DFT results

With r²SCAN+rVV10, we obtain for an antiparallel bilayer of BN sliding from Ab Ba to Ab Cb stacking (sites lettered from the bottom, anions in capitals) (remark: not checked against measurements) an interlayer binding energy (in Ab Ba stacking) of 19.58 meV/Å², a sliding barrier (out of Ab Ba stacking) of 5.71 meV per unit cell, a sliding barrier per area (out of Ab Ba stacking) of 1.056 meV/Å², a sliding barrier (out of Ab Cb stacking) of 1.80 meV per unit cell and a peak interlayer shear stress (out of Ab Ba stacking) of 309 MPa. Calculations on a pair of identically oriented InSe monolayers undergoing interlayer slip from AbbA BccB to AbbA CaaC stacking (stacking sequence read from the bottom up, capital letters denote anions) with optB86b-vdW (remark: not checked against measurements; sensitive to the choice of valence shells) yield an interlayer binding energy of 18.80 meV/Å², an E_barrier for interlayer sliding of 20.05 meV per unit cell, an areal sliding energy barrier of 1.432 meV/Å² and a peak shear stress between the layers of 309 MPa. Calculations on a bilayer of α-In2Se3-type Ga2S3 (fourfold side up) on α-In2Se3-type Ga2S3 (fourfold side down) sliding from AbBcA BaCcB to AbBcA CbAaC stacking (stacking sequence read from the bottom up, capital letters denote anions) with LDA (remark: not checked against measurements; the LDA lacks long-range dispersion) yield an interlayer binding energy of 9.22 meV/Å². With LDA, we obtain for a 5-layer stack of WS2 in AbA BcB CbC AcA CbC stacking (stacking sequence read from the bottom up, capital letters denote anions) (remark: not checked against measurements; the LDA lacks long-range dispersion) an E_b per interface of 12.24 meV/Å². Calculations on antiparallel bilayer SnSe2 sliding from AbC AcB to AbC BaC stacking (under -4% biaxial strain, stacking listed bottom to top, anions in uppercase) with optB86b-vdW (remark: not checked against measurements; sensitive to the choice of valence shells) yield an interlayer binding energy of 21.49 meV/Å², an E_barrier for interlayer sliding of 17.91 meV per unit cell, an areal sliding energy barrier of 1.529 meV/Å² and a peak shear stress between the layers of 363 MPa. Calculations on a heterobilayer with MoS2 on top of polar CuInP2S6 ((2×2)/(1×1) heterostructure, polar layer lattice-matched by strain and polarized away from the MoS2 on its Cu-free face) with optB86b-vdW (remark: not checked against measurements) yield an interlayer binding energy of 19.44 meV/Å², a van der Waals gap (distance between facing atomic planes) of 3.260 Å and a vacuum-to-vacuum electrostatic potential step (top minus bottom) of -0.457 V. With LDA, we obtain for an antiparallel bilayer of GaSe sliding from AbbA BaaB to AbbA CbbC stacking (stacking sequence read from the bottom up, capital letters denote anions) (remark: not checked against measurements; the LDA lacks long-range dispersion) an interlayer binding energy (in AbbA BaaB stacking) of 8.82 meV/Å². With rev-vdW-DF2, we obtain for an antiparallel bilayer of H-WTe2 on H-MoTe2 sliding from AbA BaB to AbA CbC stacking (stacking notation starts at the bottom, capitals mark anions, common in-plane lattice imposed on the layers) (remark: not checked against measurements; sensitive to the choice of valence shells) an interlayer binding energy for AbA BaB stacking of 23.97 meV/Å², an interlayer sliding barrier starting from the AbA BaB configuration of 49.29 meV per unit cell, a barrier height per area ΔE/A for sliding out of AbA BaB stacking of 4.576 meV/Å², an activation energy for interlayer sliding from AbA CbC stacking of 2.54 meV per unit cell and a maximum interlayer shear stress τ_max (from AbA BaB stacking) of 835 MPa. With LDA, we obtain for a 5-layer stack of H-MoTe2 in AbA BcB AbA BcB AbA stacking (sites lettered from the bottom, anions in capitals) (remark: not checked against measurements; the LDA lacks long-range dispersion) an E_b per interface of 13.63 meV/Å². With r²SCAN+rVV10, we obtain for monolayer WSe2 on a polar monolayer of α-In2Se3-type Ga2Se3 (2×2 on √3×√3 cells, rotated by 30°, the polar layer strained to fit, the polar layer's dipole away from WSe2, which lies on its sixfold side) (remark: not checked against measurements) an interlayer binding energy of 15.74 meV/Å², a van der Waals gap (distance between facing atomic planes) of 3.510 Å and an electron transfer to WSe2 from the polar layer of -2.01 ×10¹² cm⁻². With r²SCAN+rVV10, we obtain for a 4-layer stack of MoS2 in AbA BcB AbA BcB stacking (sites lettered from the bottom, anions in capitals) (remark: not checked against measurements) an E_b per interface of 22.05 meV/Å². Calculations on antiparallel bilayer HfS2 sliding from AbC AcB to AbC BaC stacking (under -2% biaxial strain, stacking listed bottom to top, anions in uppercase) with optB86b-vdW (remark: not checked against measurements; sensitive to the choice of valence shells) yield an interlayer binding energy of 21.61 meV/Å², an E_barrier for interlayer sliding of 11.10 meV per unit cell, an areal sliding energy barrier of 1.023 meV/Å² and a peak shear stress between the layers of 251 MPa.